{"formula": "interstitially incorporated Li in amorphous GeS2", "case": "midgap Fermi level", "xc": "DFT-r2SCAN", "remark": "not checked against measurements; a learned potential made the glass; the cell was lower at charge 0, which isn't counted; the guest binds to a flaw of the glass in some cells", "thermodynamically stable charge state [e]": 1}
{"formula": "a-InZnO (In:Zn = 1:5)", "case": "Zn atom (neighbours O at 1.94, 1.97 and 2.01 Å; H at 1.63 Å; nearest metal Zn at 2.86 Å; 1.63 Å from the defect) at an O vacancy holding two H (charge 0; as two H on metals; the missing O was bonded to 2 In and 2 Zn; nearest metals Zn at 2.1 Å, Zn at 2.1 Å, In at 2.2 Å, In at 2.8 Å and Zn at 3.2 Å)", "xc": "DFT-r2SCAN", "remark": "not checked against measurements; a learned potential made the glass; with the core hole its sign may differ", "initial-state Zn 1s core-level binding energy shift relative to the Zn average in the defect-free film [eV]": 0.36, "defect-induced initial-state shift in the Zn 1s binding energy of the same atom [eV]": 0.53}